Calculated properties

Crystal & Space group & System & Theory & Work function [eV] \\
\hline
antiperovskite Ca3AuN & - & (211) surface & DFT (PBE) & 2.50 \\
SrAg2Ge2 & I4/mmm & (103) surface & DFT (PBE) & 3.78 \\